Compound; Symmetry; Method; VB1–VB2 splitting [eV]
Rb2PtBr4; I4/mmm; r2SCAN+rVV10; 0.00
Cs2TeBr2F4; I4/mmm; r2SCAN+rVV10; 1.28
barium tellurite; P21/c; r2SCAN+rVV10; 0.00
CsRbSbF5; Cmcm; DFT (r2SCAN); 0.03
Mg3PN; P4/mbm; DFT (r2SCAN); 0.00
Tl2GeBrCl3; I4mm; r2SCAN+rVV10; 2.46
Rb2NaInH6; Fm-3m; DFT (r2SCAN); 1.24
C11H9ClN4OS2; P-1; r2SCAN+rVV10; 0.18
C13H19NO; Cc; r2SCAN+rVV10; 0.00
NaRaSc(BO3)2; R-3; DFT (r2SCAN); 0.20
NH4Y(SO4)2·H2O; P21/c; DFT (r2SCAN); 0.00
Ba7H12I2; P-6; DFT (r2SCAN); 0.00
Rb2CdGeCl6; Fm-3m; r2SCAN+rVV10; 1.62
NaTl2PaBr8; P2/m; r2SCAN+rVV10; 0.25
CH5ClN6; P21/c; r2SCAN+rVV10; 0.00
AgAuSe; Cmcm; DFT (r2SCAN); 0.70
SrCuAlTe3; P21/m; r2SCAN+rVV10; 0.56
K3AgMo2O8; P-3m1; DFT (r2SCAN); 0.00
C12H12CdCl2N4; P-1; r2SCAN+rVV10; 0.03
In2TiF8; C2/m; r2SCAN+U+rVV10; 2.40
BaCu2Te2; Fddd; r2SCAN+rVV10; 0.12
thallium(I) orthovanadate; Imm2; DFT (r2SCAN); 1.03
CdAlSbPo; R3m; r2SCAN+rVV10; 0.00
Ca2LaPaSe6; R3; r2SCAN+rVV10; 0.01
Li5TcO6; C2/m; DFT (r2SCAN); 0.03
Rb4P2Se9; C2/c; r2SCAN+rVV10; 0.00
ZrTi2Ni4Sb4; I-42m; DFT (r2SCAN); 0.00
C18H18N4O10S2; P-1; r2SCAN+rVV10; 0.03
K2CdGeSe4; I-42m; r2SCAN+rVV10; 0.00
Rb2CdP2S6; P21/c; r2SCAN+rVV10; 0.00
LiBa4W2N7; P2/c; DFT (r2SCAN); 0.00
Tl2CaHgF6; P-1; DFT (r2SCAN); 0.06